Computed values

Q: What does transition-state theory on rev-vdW-DF2//r2SCAN+rVV10 give for the reaction In-O-H* + Ti(OMe)4 → In-O-Ti(OMe)3* + MeOH (next cycle's ligand exchange; following O-H* + InMe3 → O-InMe2* + CH4 and then O-InMe2* + H2O → O-InMe(OH)* + CH4 and then O-InMe(OH)* + H2O → O-In(OH)2* + CH4; the grafted In is bonded to one O and one OH of the surface) on α-cristobalite SiO2(101) with a single-silanol surface concentration of 4.9 × 10¹⁴ cm⁻² (1.63 nm² surface cell) (remark: r2SCAN+rVV10 missed its lab check on barriers; the products lie above the transition state; the starting surface has a lower form)?
A: The log10 of the rate constant of crossing the barrier in s⁻¹ (from the adsorbed state, 100 °C) is 3.1, the log10 of the rate constant of crossing the barrier in s⁻¹ (from the adsorbed state, 200 °C) is 5.2, the log10 of the rate constant of crossing the barrier in s⁻¹ (from the adsorbed state, 300 °C) is 6.7 and the log10 of the rate constant of crossing the barrier in s⁻¹ (from the adsorbed state, 400 °C) is 7.6.

Q: What does optB88-vdW//rev-vdW-DF2 give for the reaction SiCl* → Cl* + Si* on Ni-terminated δ-Ni2Si(100) (axes b < a < c) precovered with 15.3 Si per nm² (1.05 nm² surface supercell) (remark: not checked against measurements; the surface itself rearranges)?
A: The reaction energy (each species adsorbed separately) is -0.01 eV.

Task: estimate the r2SCAN+rVV10 result for the reaction BH2* → BH* + H* (decomposition of an adsorbed fragment; the group's H moves to a surface Si atom that is bonded to its site) at the two atoms of one dimer (Si-BH2 and bare Si) on 2×1-reconstructed 3C-SiC(001) surface, otherwise fully H-terminated (surface cell area 1.52 nm²) (remark: other bonds change too; the surface rearranged as it relaxed).
Answer: zero-point correction to the activation barrier -0.05 eV and zero-point correction to the reaction energy -0.02 eV

Q: What does HSE06 on r2SCAN geometries give for a Ga atom (bonded to 4 O; 3.64 Å from the defect) at an O vacancy (charge 0; the missing O was bonded to 2 Ga; nearest metals Ga at 1.4 Å, Ga at 1.6 Å, Ga at 2.7 Å, Ga at 3.6 Å and Ga at 3.6 Å) in amorphous Ga2O3 (remark: such values missed their lab check; a learned potential made the glass)?
A: The quadrupole coupling C_Q of ⁷¹Ga is 21.2 MHz.

Task: estimate the HSE result for Fe on Ga's site next to a vacancy of N in wurtzite GaN (space group P63mc) (net spin 5 μB at charge +3 and 4 μB at charge +2, in a metastable form at charge +3) (remark: one charge would lose its carrier to a band).
Answer: transition level above valence band (+3/+2) -0.09 eV and transition level below conduction band (+3/+2) 3.30 eV

Task: estimate the PBEsol ΔSCF on r2SCAN+rVV10 geometries result for a C atom (bonded to 3 H and Si; one of 2 alike) of intact adsorbed SiMe2(NMe2)2 on bare Al(111) (coverage 0.91 per nm²) (remark: its lab check passed, but had no case like this; the hole is probably overscreened in this small cell).
Answer: core-level C 1s binding energy (from the Fermi level, calibrated to one measured line) 285.03 eV

Task: estimate the r²SCAN result for a Zn atom (bonded to 4 O; 2.68 Å from the defect) at an O vacancy holding one H (charge -1; as H on metal; the missing O was bonded to 3 Ga; nearest metals Ga at 1.5 Å, Ga at 1.9 Å, Ga at 2.0 Å, Zn at 2.5 Å and Zn at 3.4 Å) in amorphous Ga-Zn-O with Ga:Zn = 1:2 (remark: not checked against measurements; a learned potential made the glass; it may ionize in a larger cell; metals trap two of the electrons, and in HSE06 such forms are almost never as stable as charge +1; without the cell's charged background, about 0.2 eV higher per unit of positive charge; with the core hole its sign may differ).
Answer: initial-state Zn 1s binding-energy shift (relative to its element's mean in the defect-free film) -0.37 eV and initial-state Zn 1s binding-energy shift (relative to the same atom without the defect) -0.20 eV

Task: estimate the r²SCAN result for (Sr, Sn)-codoped w-GaN with Sr on 12.5% and Sn on 12.5% of cation sites (no applied stress, one quasirandom Ga36Sr6Sn6N48 supercell, single-domain homogeneous reversal by way of the h-BN-type structure) (remark: not checked against measurements).
Answer: switching barrier 389.0 meV per formula unit, energy of the reversed state relative to the start, with the dopants left in place -5.8 meV per formula unit and spontaneous polarization (half the charge switched along c) 120.1 μC/cm²

Q: What does r²SCAN give for an extra Ta atom in amorphous Al2O3 (charge +2, mean over cells' lowest sites) (remark: this method missed its lab check; a learned potential made the glass)?
A: The distance from Ta to its nearest atom is 1.95 Å.

Q: What does RPBE//rev-vdW-DF2 give for SiHCl3 adsorbed on Ni/Si-terminated NiSi(010) (axes b < a < c) (remark: the same calculation in rev-vdW-DF2 missed its lab check; some starts fell apart, so it may be short-lived)?
A: The adsorption energy (negative if bound) is 0.14 eV and the formation energy (against HCl(g), SiH4(g) and H2(g)) is -2.00 eV.

Task: estimate the HSE result for P on Si's site next to Si on Hf's site in HfSiO4 (space group I41/amd) (charge 0, spin 1/2, about C1 symmetry, nucleus: O with 1 Si at 1.59 Å and 1 Hf at 2.09 Å, 2.69 Å from the atom with the most spin).
Answer: isotropic ¹⁷O hyperfine coupling a -55.1 MHz, axial ¹⁷O hyperfine coupling b (A∥ = a + 2b) -4.99 MHz, quadrupole coupling eQVzz/h of ¹⁷O -2.63 MHz, field-gradient asymmetry η 0.32, net spin on the atom (in its Voronoi cell) 0.049 electrons and net s spin on the atom (in its PAW sphere) 0.006 electrons

Task: estimate the PBEsol on r2SCAN geometries result for an O vacancy (2.0 Å into the orthorhombic Hf0.5Zr0.5O2 from the electrode's outer plane that the polarization points towards; nearest its centre are W at 2.0 Å, O at 2.1 Å and Hf at 2.2 Å) in a stack of orthorhombic Hf0.5Zr0.5O2 between W(001) electrodes (remark: atoms' shifts narrowly missed their lab check; one small model of the interface).
Answer: initial-state W 4f binding-energy shift caused by the defect (one atom 2.0 Å from the defect's centre) -0.23 eV, initial-state O 1s binding-energy shift caused by the defect (one atom 2.1 Å from the defect's centre) 0.14 eV, initial-state Hf 4f binding-energy shift caused by the defect (one atom 2.2 Å from the defect's centre) -0.12 eV, initial-state Hf 4f binding-energy shift caused by the defect (one atom 2.3 Å from the defect's centre) -0.09 eV, initial-state O 1s binding-energy shift caused by the defect (one atom 2.8 Å from the defect's centre, the lower in value of 2 sorts there) -0.06 eV and initial-state O 1s binding-energy shift caused by the defect (one atom 2.8 Å from the defect's centre, the higher in value of 2 sorts there) 0.05 eV